Simulation summary

Substitutional mercury in Ge (at the measured lattice, charge 0, spin 1, about C3v symmetry, nucleus: Ge with 4 Ge at 2.43 to 2.46 Å, 3.99 Å from the atom with the most spin, mean of 3 alike) was studied in DD-PBE0 on HSE06 geometries (remark: the ground state is unsure; probably depends on the cell's size; sensitive to the k-mesh; the isotropic part lacks core polarization), where its a_iso(⁷³Ge) equals -0.73 MHz and its uniaxial part (A∥ − A_iso)/2 of the Ge-73 hyperfine tensor equals -0.44 MHz. The aluminum–fluorine complex (Al_Ge–F_O) in α-quartz GeO₂ [P3₁21] (charge +1, spin 1/2, about C1 symmetry, nucleus: Ge with 4 O at 1.73 to 1.74 Å, 3.54 Å from the atom with the most spin) was studied in DD-PBE0 on HSE06 geometries (remark: HSE06, which gave the structure, may spread the hole too far; the isotropic part lacks core polarization), where its a_iso(⁷³Ge) equals 0.89 MHz and its uniaxial part (A∥ − A_iso)/2 of the Ge-73 hyperfine tensor equals -0.06 MHz. Within DD-PBE0 on HSE06 geometries, manganese on the silicon site in zinc-blende SiGe (an ordered alloy, charge +1, spin 1, about Td symmetry, nucleus: Ge with 4 Si at 2.40 to 2.41 Å, 6.07 Å from the atom with the most spin, mean of 12 alike) (remark: may be spin-contaminated; the isotropic part lacks core polarization) is found to have an a_iso(⁷³Ge) of -0.10 MHz and a uniaxial part (A∥ − A_iso)/2 of the Ge-73 hyperfine tensor of 0.60 MHz.